Calculations on Li2CdSiSeSTe2 (Cm) with HISS yield a theoretical band gap of 2.0 eV.